* a-SnO2, one H2 molecule: r2SCAN+rVV10 (remark: not checked against measurements; a learned potential made the glass; for the intact gas, which may also react with the glass) solution energy at the most stable site (relative to the free gas, negative if bound, median of 5 cells) 0.21 eV, ZPE-corrected solution energy at the most stable site (relative to the free gas, negative if bound, median of 5 cells) 0.37 eV